AuGaO₂ (gold gallium oxide) in R3̄m, (011̄5) surface plane, top layer a half-occupied layer of Au, then O | r2SCAN | tensile surface stress averaged over directions: 1.2 N/m
ThAu2Si2 in I4/mmm, (103) surface, ending in Au over Si | r2SCAN | tensile surface stress averaged over directions: 2.0 N/m
MnB in Cmcm, (111) surface, ending in B over Mn | r2SCAN | tensile surface stress averaged over directions: 3.4 N/m
Ni-Hg compound NiHg₄ in Im3̄m, (100) surface plane, top layer a half-occupied layer of Hg, then Ni | r2SCAN | tensile surface stress averaged over directions: -0.6 N/m
Ca3AsBr3 in Pm-3m, (110) surface, ending in half a plane of Ca2Br2 over CaAsBr | r2SCAN+rVV10 | tensile surface stress averaged over directions: 0.4 N/m
SrRhGe3 in I4mm, (100) surface, ending in SrRhGe3 over SrRhGe3 | r2SCAN | tensile surface stress averaged over directions: 1.3 N/m
Sc₆Bi₅Te (scandium bismuth telluride) in C2/m, (101̄) surface plane, top layer Sc₆Bi₅Te, then Sc₆Bi₅Te | r2SCAN+rVV10 | tensile surface stress averaged over directions: 1.5 N/m
La2Pd4Pt2B in I4/mmm, (101) surface, ending in LaPd2Pt over B | r2SCAN | tensile surface stress averaged over directions: 3.6 N/m
half-Heusler SnCuMg(100), top layer a half-occupied layer of Cu, then MgSn | r2SCAN | tensile surface stress averaged over directions: 0.1 N/m
SnSbSe3 in P21/m, (10-1) surface, ending in Se over Sb, Se, Se, Sn and Se | r2SCAN+rVV10 | tensile surface stress averaged over directions: 0.3 N/m
UNa₂Te₂O₁₀(201̄) in C2/m, top layer O, then Na | r2SCAN | tensile surface stress averaged over directions: 0.3 N/m
double perovskite OsBa₂LiO₆(111), top layer a half-occupied layer of Li, then BaO₃ | r2SCAN | tensile surface stress averaged over directions: 0.3 N/m
Mn-Ga compound MnGa₃ in P4₂/mnm, (001) surface plane, top layer a half-occupied layer of Ga, then a half-occupied layer of Ga and MnGa | r2SCAN | tensile surface stress averaged over directions: 0.5 N/m
TaCoB2 in Pnma, (100) surface, ending in Co over Ta | r2SCAN | tensile surface stress averaged over directions: 4.8 N/m
MnSn5Se6 in C2/m, (131) surface, ending in Se over MnSn5Se4 | r2SCAN+rVV10 | tensile surface stress averaged over directions: 0.1 N/m
Co-Pd compound CoPd₃ in P4/mmm, (100) surface plane, top layer a half-occupied layer of Pd, then CoPd | r2SCAN | tensile surface stress averaged over directions: 0.8 N/m
Ce-Co-Ga compound CeCoGa in C2/m, (201̄) surface plane, top layer Ce, then Ga | r2SCAN | tensile surface stress averaged over directions: 3.0 N/m
Ti₄O₃N(110) in Pm3̄m, top layer a half-occupied layer of Ti₂O₂, then Ti₂ON | r2SCAN | tensile surface stress averaged over directions: 3.0 N/m
C₄H₃KN₂O₄(010) in C2/c, top layer O, then H | r2SCAN+rVV10 | tensile surface stress averaged over directions: 0.1 N/m
Ti-V-Rh compound Ti₄VRh₃ in I4/mmm, (001) surface plane, top layer a half-occupied layer of Rh, then 2 Ti | r2SCAN | tensile surface stress averaged over directions: 2.2 N/m
Sr-Ca-Ag-Al compound SrCa₂Ag₂Al₇ in R3̄m, (011̄2) surface plane, top layer AgAl₂, then Ca | r2SCAN | tensile surface stress averaged over directions: 1.0 N/m
Mo₂C (molybdenum carbide) in Pnnm, (101) surface plane, top layer Mo, then C | r2SCAN | tensile surface stress averaged over directions: 1.6 N/m
Mg₂NiTa₂O₈ (magnesium nickel tantalum oxide) in C2/c, (100) surface plane, top layer Mg, then O | r2SCAN+U | tensile surface stress averaged over directions: -3.9 N/m
wurtzite InSb(112̄0) in P6₃mc, top layer InSb, then InSb | r2SCAN+rVV10 | tensile surface stress averaged over directions: 0.4 N/m
Mn-Ni compound Mn₃Ni in P6₃/mmc, (101̄0) surface plane, top layer MnNi, then 2 Mn | r2SCAN | tensile surface stress averaged over directions: -1.1 N/m
LaAl₂Ge₂ (lanthanum aluminum germanide) in P3̄m1, (101̄1) surface plane, top layer Al, then Ge | r2SCAN | tensile surface stress averaged over directions: 0.0 N/m
Rh-Cr-Sn compound Rh₂CrSn in I4/mmm, (101) surface plane, top layer a half-occupied layer of Cr, then Rh | r2SCAN | tensile surface stress averaged over directions: 1.0 N/m
AgNiS₂O₈(101̄4) in R3̄, top layer O, then O and O | r2SCAN | tensile surface stress averaged over directions: 0.0 N/m
La-Ga-Al compound La₃Ga₄Al₂ in C2/m, (100) surface plane, top layer a half-occupied layer of La, then Ga | r2SCAN | tensile surface stress averaged over directions: 0.1 N/m
AgRhF6 in P-1, (010) surface, ending in F over 2 F | r2SCAN | tensile surface stress averaged over directions: 0.4 N/m
SnZr₂C MAX phase(101̄0) in P6₃/mmc, top layer Sn (out of Zr₂Sn), then 2 Zr (out of Zr₂Sn) and 2 C | r2SCAN | tensile surface stress averaged over directions: 1.6 N/m
PtSnS (platinum tin sulfide) in Pca2₁, (120) surface plane, top layer Pt, then Sn₂S₂ | r2SCAN | tensile surface stress averaged over directions: -0.2 N/m